Simulation summary

amorphous SiO2 surface bearing 4.1 OH groups per nm², reaction O-[C2H6ClSi]* + MoO2Cl2 → O-MoOCl2(O[C2H6ClSi])* at a full inhibitor layer of dichlorodimethylsilane (bound by SiMe2Cl2 + H* → SiC2H6Cl* + HCl; 2.8 per nm²), supercell area of 1.45 nm² by r2SCAN+rVV10 (remark: not checked against measurements; one patch of a glass that a learned potential made; the slab has a lower form) => TS energy relative to separated reactants 1.12 eV, activation energy from the adsorbed state 1.57 eV, reaction energy to the adsorbed products, relative to the separated reactants -0.35 eV
amorphous Al2O3 surface bearing 7.2 OH groups per nm², reaction MoCl5 → MoCl4* + Cl* at a full inhibitor layer of acetic acid (bound by AcOH + OH* → C2H3O2* + H2O; 5.4 per nm²), supercell area of 1.11 nm² by rev-vdW-DF2//r2SCAN+rVV10 (remark: not checked against measurements; from a constrained structure, not a true saddle; one patch of a glass that a learned potential made; the reference layer relaxed to a lower form; the slab has a lower form) => TS energy relative to separated reactants 2.94 eV, activation energy from the adsorbed state 3.88 eV, ΔETS, inhibited minus uninhibited surface, each at its best site 4.35 eV